Simulation summary

[r2SCAN+U] KNpGeO5 in C2/c: distance to the convex hull = 47 meV/atom, crystal density = 5.66 g/cm^3